[r2SCAN] TiNbRu2 (Cmcm) (remark: doubtful: the average over energy may be far from the value at the Fermi level itself, and can even change the other way): mean density of states in a window of roughly ±0.2 eV centred on EF = 0.997 states/eV per atom
[HISS] LaNiO4 (P-1), -1% uniaxial strain along [001]: V/N = 12.7 Å³/atom
[TM] ordered Zr0.5Ti0.5Si2 (Amm2, No. 38): V/N = 15.1 Å³/atom
[WC] ZrGe2O6 (P-31m), +4.5% shear strain between [11-20] and [0001]: calculated band gap = 3.38 eV
[PBEsol] MnCr3Al2B4 (Cm): mean density of states in a window of roughly ±0.4 eV centred on EF = 0.419 states/eV per atom, Hill shear modulus = 191.9 GPa, Hill Young's modulus EH = 456.7 GPa, max. Γ phonon freq. (computed cell) = 910.2 cm^-1, ΔH_mix relative to Mn2AlB2 (Cmmm) and Cr2AlB2 (Cmmm) = -9.263 meV per atom, polycrystalline Poisson's ratio ν (Hill average) = 0.190
[DD-RSH-CAM] RbLi2PS4 (I-42m, No. 121): calculated lowest direct bandgap = 4.657 eV
[PBEsol] Pd8Mn (I4/mmm, No. 139): polycrystalline shear wave velocity = 2.346 km/s, Debye temperature ΘD from the average sound velocity = 322.6 K
[HSE06] kesterite ZnAg2SiS4, +0.8% [110] uniaxial strain: length of lattice vector a = 5.743 Å, lattice parameter c = 10.25 Å, crystallographic density Dx = 4.298 g/cm^3, mean nearest-neighbor separation = 2.274 Å, d_min(Ag–first shell) = 2.554 Å, longest Ag–X distance (X = first-shell neighbor) = 2.617 Å; vs expt.: unstrained ZnAg2SiS4 (monoclinic, Pc): density 4.366 g/cm³ (calculated from X-ray cell)
[HSE03] As4Se3SBr4 (Cm, No. 8) (remark: doubtful: it includes the strain energy of another functional's geometry): ΔH_mix relative to AsSeBr (P21/m) and AsSBr (P21/m) = -1.559 meV per atom
[PBEsol] vanadium aluminum carbide MAX phase (P63/mmc, No. 194), -1.5% biaxial strain parallel to (10-10), zero out-of-plane strain: mean density of states in a window of roughly ±0.2 eV centred on EF = 0.529 states/eV per atom, energy difference ΔE with respect to the unstrained lattice = 7.809 meV per atom, mean in-plane stress (negative in compression) = -7.293 GPa
[PBEsol+SOC] MoAlSiN (P63mc, No. 186): mean density of states in a window of roughly ±0.2 eV centred on EF = 0.522 states/eV per atom
[PBEsol] Ni2Sc2Ge (Immm, No. 71), +1% (010) biaxial strain: V/N = 15.5 Å³/atom